First-principles data

formula	space group	method	average volume per atom [A^3/atom]
Gd8Si8O27	P1	r2SCAN meta-GGA	12.5